ordered PtNbMo0.5W0.5S6 (C2, no. 5); rev-vdW-DF2; mean distance d_avg of the 6 nearest atoms from the Nb site: 2.495 Å
Pt3Ta2 (Immm, no. 71); LDA (remark: doubtful: it includes the strain energy of another functional's geometry); enthalpy of formation: -0.71 eV atom⁻¹
Mg2HfZrRh2Ga2 (P-4m2), P-4m2 order with 100% unlike pairs; WC; mean density of states in a window of roughly ±0.4 eV centred on E_F: 0.453 states/eV per atom
dolomite (MgCaC2O6), +1.6% strain applied along the [11-20] axis; PBEsol; static ε_r: 8.0; vs experiment: unstrained MgCaC2O6 (dolomite, R-3): static permittivity = 6.8 (at GHz frequency)
Ga2CoFeRe2Mo2 (P-4m2, no. 115); PET-OMat-S (machine-learned potential) (remark: without LO-TO splitting); highest phonon wavenumber at q = 0 (without LO–TO splitting): 243 1/cm
GdC2 (C2/c, no. 15); HSE06; mean density of states in a window of roughly ±0.2 eV centred on E_F: 0.227 states/eV per atom; spin polarisation in the vicinity of the Fermi level: -2.13 %; highest spin moment of any atom: 6.982 μ_B
Sn3ReS6Se2 (Pm, no. 6); rev-vdW-DF2; average volume per atom: 22.9 Å^3/atom
CuAl2-type FeGe2, +3% strain along the [100] axis, no transverse cell relaxation; r2SCAN; magnetic moment: 0.61 μB/atom
C4H9AsO4S (Pc); r²SCAN+D3(BJ); average volume per atom: 11.0 Å^3/atom
RbPbCl3 (I4/mcm); r²SCAN+SOC; energy relative to the R-3c phase: -1.03 meV atom⁻¹
Cu4Ti3Co (P4mm, no. 99), using the CoNi3Cu4 cell parameters; LDA; mean density of states in a window of roughly ±0.2 eV centred on E_F: 0.959 states/eV per atom
YCu2AlGa (I4mm), at 20 GPa; r2SCAN; calculated electronic band gap: 0.00 eV